Crystal  Space group  System  Method  Remark  Result
AlAu14Mg  P4/mmm, tetragonal  neutral Mg on the Au site (site 4 of 5), 32 atoms per supercell  DFT (r2SCAN)  -  mean density of states in a window of roughly ±0.4 eV centred on E_F 0.288 states/eV per atom
AlBa12Zn2  I4/m, tetragonal  -  PET-OMAD-S (machine-learned potential)  -  B_0 10 GPa
La5Rh2Bi  Fmmm  Pb substituting for Bi, 1 in 4  r2SCAN+rVV10  -  energy of substitution 0.6 eV
Y2Fe3Si  P63/mmc  -  DFT-PBEsol  -  mean density of states in a window of roughly ±0.4 eV centred on E_F 0.876 states/eV per atom; degree of spin polarisation around E_F -20.80 %; maximum site-projected spin moment 1.586 μ_B
AlGa3La2Pt4  P-4m2, tetragonal  neutral Pt on the Ga site (4-fold site), supercell size: 30 atoms, reference: pure elements  PET-MAD-S 1.6 (machine-learned potential)  -  energy of formation 0.5 eV
RhNiCuZn  F-43m  (110) surface, 6.1 Å film  PBEsol+DMFT  -  long-time d-shell moment in the paramagnet (maximum over sites) 0.523 μ_B; maximum equal-time d-shell moment 1.090 μ_B; quasiparticle mass enhancement factor m*/m_b 2.058
BiInSe3  Pnma  (100) surface, 9.8 Å film  PBEsol+D3(BJ)  -  electron affinity 5.0 eV
Rh2SrZn  -  (11-20)-oriented slab, around 11 Å in thickness, indices relative to the ordered structure's axes, outermost Rh exchanged for Co  hybrid DFT (HSE06)  -  workfunction 3.4 eV
As4B2GaIn(010)  P1, triclinic  9.2 Å thick layer  DFT (LDA)  -  ionization potential 5.1 eV
trirutile O6V2W(001)  -  4.3 Å thick layer  DFT (r2SCAN)  doubtful: it includes the strain energy of another functional's geometry  surface energy σ 1.7 J m-2
Hf3Se8Ti  P2/m, monoclinic  -  r2SCAN-L  -  mean density of states in a window of roughly ±0.4 eV centred on E_F 0.126 states/eV per atom
Au3In4Bi3  P3m1  (11-20) surface, 4.4 Å film  hybrid DFT (HSE06)  doubtful  electron affinity 3.8 eV
Ge7Si3C4  Cm  neutral Ge-on-Si antisite (next to 3 Ge and 1 Si), 42-atom cell  GFN1-xTB (tight binding)  -  mean density of states in a window of roughly ±0.4 eV centred on E_F 0.129 states/eV per atom
Pb4Se2SnTe3  Cm, monoclinic  neutral missing Te atom (next to 5 Pb and 1 Sn), 30 atoms per supercell  DFT (r2SCAN)  -  average displacement of first-nearest-neighbor atoms away from the defect site -0.122 Å; max. displacement of host atoms 0.371 Å
LaZn3N3  P63/mmc  -  DFT (r2SCAN)  -  unit-cell parameter a 3.496 Å; lattice parameter c 17.64 Å
PtSi3Y2  P6/mmm, hexagonal  Si-site Ge, 1 out of 12  DFT-PBEsol  -  mean density of states in a window of roughly ±0.4 eV centred on E_F 0.341 states/eV per atom
AlCo2Mo  P4/mmm, tetragonal  neutral missing Mo atom, supercell size: 32 atoms, reference: pure elements  r2SCAN+rVV10  -  energy of formation 3.5 eV
Al2InP3  R3, rhombohedral  neutral missing P atom (site 1 of 4), 48 atoms per supercell  DFT (r2SCAN)  -  total magnetization of the cell 1 μ_B; maximum site-projected spin moment 0.094 μ_B
PdHgRh2O6  Cmmm  As substituting for O (2-fold site), 1 in 18  MACE-MPA-0 (machine-learned potential)  -  energy of substitution 2.6 eV
FeCo5Zn2  I4/mmm  (100) surface, 5.9 Å film  DFT (r2SCAN)  -  workfunction 4.9 eV
AgAu2Ga2Sc(11-20)  P-3m1, trigonal  6.7 Å thick layer  hybrid DFT (HSE06)  doubtful: it includes the strain energy of another functional's geometry  surface energy σ 1.1 J m-2
Hg2Mg2S3Se  Pm, monoclinic  -  DFT-PBEsol  -  B_0 55 GPa
AsGe2La6Te3  P-1, triclinic  neutral missing La atom (next to 1 As, 2 Ge and 3 Te), 36 atoms per supercell  hybrid DFT (HSE06)  -  mean density of states in a window of roughly ±0.4 eV centred on E_F 0.197 states/eV per atom
BeHgS2  I-42d  (110) surface, 5.8 Å film  DFT (r2SCAN)  -  surface energy σ 0.4 J m-2
Al8CoRh7  I4/mmm, tetragonal  two solute atoms near each other  hybrid DFT (HSE06)  -  mean density of states in a window of roughly ±0.4 eV centred on E_F 0.205 states/eV per atom
HfSi2TaW2(110)  Fmm2, orthorhombic  4.4 Å thick layer  HISS  -  workfunction 4.1 eV
AuC2SiTa4  P-6m2, hexagonal  -  HSEsol  -  mean density of states in a window of roughly ±0.4 eV centred on E_F 0.321 states/eV per atom
NaIn2GaF6  Fm-3m  Pb substituting for Ga, 1 in 4  HLE16  -  total magnetization of the cell 1.001 μ_B; maximum site-projected spin moment 0.183 μ_B
CoPt5  P-62m  -  MEAM (force field)  -  B_0 266 GPa
Hf5Se4  I4/m, tetragonal  neutral missing Se atom, 27 atoms per supercell  hybrid DFT (HSE06)  -  mean density of states in a window of roughly ±0.4 eV centred on E_F 0.433 states/eV per atom
GaPdRhZn  -  (110)-oriented slab, thickness of about 8 Å, with substitution of the outermost Ga by Al  SCAN+rVV10  -  workfunction 5.0 eV
Fe4Ni5(100)  I4/mmm, tetragonal  15.0 Å thick layer  DFT-PBEsol  -  workfunction 4.5 eV